NaCrTiS4 (Cm, No. 8), at 10 GPa; HLE17; magnetization M 0.4 μB/atom
Mn2CdZnO4 (I-42m, No. 121); TASK (remark: not the ground state); magnetization M 1.2 μB/atom
NaFe2IO6 (R3, No. 146); PBEsol; magnetization M 0.0 μB/atom
FePt2Zn (P4/mmm, No. 123); r2SCAN+rVV10; magnetization M 0.9 μB/atom
CrCoPd2 (P4/mmm, No. 123); PBEsol (remark: doubtful); magnetization M 0.3 μB/atom
HfMnAuRh (F-43m); r2SCAN; magnetization M 1.2 μB/atom
Fr2MnI4Cl2 (I4/mmm, No. 139); HISS; magnetization M 0.3 μB/atom
K2MnCl4Br2 (I4/mmm, No. 139), +2.4% biaxial strain in the (001) plane, other dimensions held; HSE06; magnetization M 0.3 μB/atom